According to PET-OMAD-S (machine-learned potential), Mg6CdO7 in Immm has an incompressibility of 148 GPa.